Calculated properties

cobalt orthoborate (I4̄3m, cubic) by r2SCAN+U => net magnetization 0.00 μB/atom